Computed values

formula  symmetry  theory  result
tetragonal Zn2TeS  P-4m2, tetragonal  r2SCAN+rVV10  electron effective mass for density of states calculations 0.18 m₀; valence-band DOS effective mass 1.34 m₀; minimum interband spacing to the next-higher band over near-edge electron states 1.56 eV; electron effective mass in the lightest direction 0.17 m₀; electron effective mass in the heaviest direction 0.19 m₀; magnitude of the exchange splitting of the conduction band edge 0.00 eV
HfSnO4  P2/c  r2SCAN+rVV10  electron effective mass for density of states calculations 0.50 m₀; valence-band DOS effective mass 4.39 m₀; minimum interband spacing to the next-higher band over near-edge electron states 1.11 eV; electron effective mass in the lightest direction 0.40 m₀; electron effective mass in the heaviest direction 0.91 m₀; magnitude of the exchange splitting of the conduction band edge 0.00 eV
ullmannite-type BiIrSe  -  r²SCAN  electron effective mass for density of states calculations 1.38 m₀; valence-band DOS effective mass 2.22 m₀; minimum interband spacing to the next-higher band over near-edge electron states 0.00 eV; electron effective mass in the lightest direction 0.36 m₀; electron effective mass in the heaviest direction 0.36 m₀; magnitude of the exchange splitting of the conduction band edge 0.00 eV
monoclinic Ba2TiOF6  C2/m, monoclinic  r2SCAN+U+rVV10, without spin-orbit coupling, at 300 K  electron effective mass for density of states calculations 12.82 m₀; valence-band DOS effective mass 35.39 m₀
monoclinic Sr7W4O19  C2/m, monoclinic  a calculation of effective masses (r2SCAN on HSE06's structure, without spin-orbit coupling)  electron effective mass for density of states calculations 3.37 m₀; valence-band DOS effective mass 9.99 m₀; average hole effective mass 12.08 m₀; minimum interband spacing to the next-higher band over near-edge electron states 0.01 eV; electron effective mass in the lightest direction 0.52 m₀; electron effective mass in the heaviest direction 16.86 m₀
β-HfMo2O8  C2/c  r2SCAN+rVV10  electron effective mass for density of states calculations 2.15 m₀; valence-band DOS effective mass 5.32 m₀; minimum interband spacing to the next-higher band over near-edge electron states 0.11 eV; electron effective mass in the lightest direction 1.33 m₀; electron effective mass in the heaviest direction 3.26 m₀; magnitude of the exchange splitting of the conduction band edge 0.00 eV
cubic tetraarsenic hexoxide  Fd-3m, cubic  a calculation of effective masses (r2SCAN on HSE06's structure, without spin-orbit coupling)  electron effective mass for density of states calculations 3.65 m₀; valence-band DOS effective mass 28.20 m₀; average hole effective mass 14.46 m₀; minimum interband spacing to the next-higher band over near-edge electron states 0.00 eV; electron effective mass in the lightest direction 1.98 m₀; electron effective mass in the heaviest direction 1.98 m₀
yavapaiite-type BaGe(PO4)2  -  a calculation of effective masses (r2SCAN on HSE06's structure, without spin-orbit coupling)  electron effective mass for density of states calculations 0.65 m₀; valence-band DOS effective mass 4.89 m₀; average hole effective mass 2.35 m₀; minimum interband spacing to the next-higher band over near-edge electron states 1.49 eV; electron effective mass in the lightest direction 0.47 m₀; electron effective mass in the heaviest direction 0.90 m₀
breyite (calcium metasilicate)  P-1, triclinic  r²SCAN  electron effective mass for density of states calculations 0.50 m₀; valence-band DOS effective mass 7.72 m₀; minimum interband spacing to the next-higher band over near-edge electron states 1.09 eV; electron effective mass in the lightest direction 0.48 m₀; electron effective mass in the heaviest direction 0.55 m₀; magnitude of the exchange splitting of the conduction band edge 0.00 eV
Ba8In8O19  Cm  r²SCAN  electron effective mass for density of states calculations 0.56 m₀; valence-band DOS effective mass 6.88 m₀; minimum interband spacing to the next-higher band over near-edge electron states 0.85 eV; electron effective mass in the lightest direction 0.38 m₀; electron effective mass in the heaviest direction 0.74 m₀; magnitude of the exchange splitting of the conduction band edge 0.00 eV
cubic MgZn3S4  P-43m, cubic  a calculation of effective masses (r2SCAN on HSE06's structure, without spin-orbit coupling)  electron effective mass for density of states calculations 0.22 m₀; valence-band DOS effective mass 2.76 m₀; average hole effective mass 0.94 m₀; minimum interband spacing to the next-higher band over near-edge electron states 0.93 eV; electron effective mass in the lightest direction 0.22 m₀; electron effective mass in the heaviest direction 0.22 m₀
calcite-type indium borate  R-3c, rhombohedral  r2SCAN+rVV10  electron effective mass for density of states calculations 0.46 m₀; valence-band DOS effective mass 6.30 m₀; minimum interband spacing to the next-higher band over near-edge electron states 3.39 eV; electron effective mass in the lightest direction 0.39 m₀; electron effective mass in the heaviest direction 0.64 m₀; magnitude of the exchange splitting of the conduction band edge 0.00 eV
HfW2O8  C2/c  r²SCAN  electron effective mass for density of states calculations 4.60 m₀; valence-band DOS effective mass 6.08 m₀; minimum interband spacing to the next-higher band over near-edge electron states 0.00 eV; electron effective mass in the lightest direction 1.96 m₀; electron effective mass in the heaviest direction 4.61 m₀; magnitude of the exchange splitting of the conduction band edge 0.00 eV
monoclinic HfZrS6  Pm, monoclinic  r2SCAN+rVV10  electron effective mass for density of states calculations 1.46 m₀; valence-band DOS effective mass 2.19 m₀; minimum interband spacing to the next-higher band over near-edge electron states 0.56 eV; electron effective mass in the lightest direction 0.33 m₀; electron effective mass in the heaviest direction 14.52 m₀; magnitude of the exchange splitting of the conduction band edge 0.00 eV
ZrSnF6  P2/c  r2SCAN+rVV10  electron effective mass for density of states calculations 2.21 m₀; valence-band DOS effective mass 1.65 m₀; minimum interband spacing to the next-higher band over near-edge electron states 0.19 eV; electron effective mass in the lightest direction 0.68 m₀; electron effective mass in the heaviest direction 11.42 m₀; magnitude of the exchange splitting of the conduction band edge 0.00 eV
InNbO4  P2/c  r²SCAN  electron effective mass for density of states calculations 3.02 m₀; valence-band DOS effective mass 4.25 m₀; minimum interband spacing to the next-higher band over near-edge electron states 0.07 eV; electron effective mass in the lightest direction 1.25 m₀; electron effective mass in the heaviest direction 2.10 m₀; magnitude of the exchange splitting of the conduction band edge 0.00 eV
Sr5(AsO4)3F apatite  -  r²SCAN  electron effective mass for density of states calculations 0.47 m₀; valence-band DOS effective mass 12.22 m₀; minimum interband spacing to the next-higher band over near-edge electron states 1.49 eV; electron effective mass in the lightest direction 0.46 m₀; electron effective mass in the heaviest direction 0.50 m₀; magnitude of the exchange splitting of the conduction band edge 0.00 eV
cubic lutetium gallium garnet  Ia-3d, cubic  r²SCAN  electron effective mass for density of states calculations 0.32 m₀; valence-band DOS effective mass 9.62 m₀; minimum interband spacing to the next-higher band over near-edge electron states 1.52 eV; electron effective mass in the lightest direction 0.33 m₀; electron effective mass in the heaviest direction 0.33 m₀; magnitude of the exchange splitting of the conduction band edge 0.00 eV
YInTe3  Ama2  r2SCAN+rVV10  electron effective mass for density of states calculations 0.48 m₀; valence-band DOS effective mass 0.55 m₀; minimum interband spacing to the next-higher band over near-edge electron states 0.00 eV; electron effective mass in the lightest direction 0.26 m₀; electron effective mass in the heaviest direction 1.06 m₀; magnitude of the exchange splitting of the conduction band edge 0.00 eV